Simulation summary

Q: What does PBEsol give for ordered PdGe0.5Si0.5 [No. 26] (remark: doubtful: it includes the strain energy of another functional's geometry)?
A: The formation energy from the elements is -0.55 eV atom⁻¹.